First-principles data

crystal	symmetry	method	result
Nb$_{3}$W	Fm$\bar{3}$m	DFT-r2SCAN	d$_{NN}$(Nb–Nb) 2.82 Å; nearest-neighbour Nb–W distance 2.82 Å
V6SnAs	Pm-3	DFT-r2SCAN	d$_{NN}$(V–V) 2.30 Å; nearest-neighbour V–As distance 2.67 Å; nearest-neighbour V–Sn distance 2.72 Å
CoNi$_{2}$As$_{4}$	C2/m	DFT-r2SCAN	nearest-neighbour Ni–As distance 2.34 Å; nearest-neighbour Co–As distance 2.35 Å
YW$_{2}$Si$_{2}$	I4/mmm	DFT-r2SCAN	d$_{NN}$(Si–Si) 2.39 Å; nearest-neighbour W–Si distance 2.54 Å; nearest-neighbour Y–Si distance 3.04 Å
SrGa$_{2}$O$_{4}$	Ama2	DFT-r2SCAN	nearest-neighbour Ga–O distance 1.83 Å; nearest-neighbour Sr–O distance 2.48 Å
Cd3Bi2Br2	P-1	r2SCAN+rVV10	nearest-neighbour Cd–Br distance 2.70 Å; nearest-neighbour Cd–Bi distance 2.83 Å
Zr$_{2}$Te$_{4}$O$_{11}$Br$_{2}$	P$\bar{1}$	r2SCAN+rVV10	nearest-neighbour Te–O distance 1.83 Å; nearest-neighbour Zr–O distance 2.01 Å; nearest-neighbour Te–Br distance 3.00 Å
BaCuInF$_{7}$	C2/c	DFT-r2SCAN	nearest-neighbour Cu–F distance 1.86 Å; nearest-neighbour In–F distance 2.02 Å; nearest-neighbour Ba–F distance 2.68 Å
Na$_{2}$BiScO$_{4}$	P2/m	DFT-r2SCAN	nearest-neighbour Sc–O distance 2.15 Å; nearest-neighbour Bi–O distance 2.36 Å; nearest-neighbour Na–O distance 2.39 Å
K3Na3VBr8	R-3m	r2SCAN+U+rVV10	nearest-neighbour V–Br distance 2.70 Å; nearest-neighbour Na–Br distance 2.95 Å; nearest-neighbour K–Br distance 3.20 Å
Zr6NiS2	P-62m	DFT-r2SCAN	nearest-neighbour Zr–Ni distance 2.57 Å; nearest-neighbour Zr–S distance 2.78 Å
KMnCrF6	P-31c	r2SCAN+U	nearest-neighbour Cr–F distance 1.92 Å; nearest-neighbour Mn–F distance 2.13 Å; nearest-neighbour K–F distance 2.66 Å